| compound | symmetry | system | observed | functional | remark | result |
|---|---|---|---|---|---|---|
| MgPt | P2_13 | -1% (001) biaxial strain | - | PBE | - | cell volume per atom 16 Å³/atom |
| HfTiN2 | Pmmn | - | - | PBE | - | d_max from Hf to its first coordination shell 2.238 Å |
| Rb5NaSe3 | P-62m | - | - | r2SCAN+D3(BJ) | doubtful: it includes the strain energy of another functional's geometry | formation enthalpy -1.1 eV atom⁻¹ |
| As2SiTeO8 | Pm | - | - | RPBE | - | me* 0.88 m₀ |
| ordered GaSe0.5S0.5 | R3m | - | - | PBE+D3(BJ) | - | cell volume per atom 23 Å³/atom |
| AlB3N3P | Pmm2 | P = 4.5 GPa | - | HSE06@PBE | - | theoretical lowest direct bandgap 1.873 eV |
| SiO2 | P6222 | +1.6% biaxial strain in the (10-10) plane, other dimensions held | - | MACE-MPA-0 (machine-learned potential) | - | E(ε) − E(0) 7.031 meV atom⁻¹; mean in-plane normal stress in the tension-positive convention 4.903 GPa |
| FeCoPdNi | Pmmm | - | - | EAM (force field) | - | Voigt–Reuss–Hill shear modulus 52.63 GPa; VRH Young's modulus 141.9 GPa; Poisson's ratio from the Hill-averaged bulk and shear moduli 0.348; longitudinal sound speed in the polycrystalline material 4.888 km s⁻¹; S-wave velocity of the polycrystalline material 2.361 km s⁻¹; θD from elastic constants 342.2 K |
| CuScCl4 | Cmmm | P = 6 GPa | - | RPBE | - | cell volume per atom 21 Å³/atom |
| Hf2Si3C4Ge | R3m | - | - | rev-vdW-DF2 | - | lattice parameter along the a axis 3.192 Å; unit-cell parameter c 46.49 Å; ρ 6.825 g cm⁻³; average nearest-neighbour interatomic distance 2.004 Å; shortest Hf–neighbor distance in the first coordination shell 2.063 Å; d_max from Hf to its first coordination shell 2.258 Å |
| ordered Mg0.25Cd0.5Zn0.25Se | Amm2 | - | - | PBEsol | doubtful | one-third of the trace of the high-frequency dielectric tensor 6.971; n_avg (long-wavelength limit, mean over directions) 2.640 |
| BCT-ZnO | - | - | ZnO (P63mc): shear modulus = 47 GPa, Young's modulus = 124 GPa (298 K) | LDA | - | Voigt–Reuss–Hill shear modulus 34.55 GPa; VRH Young's modulus 96.20 GPa; energy relative to wurtzite 37.33 meV atom⁻¹ |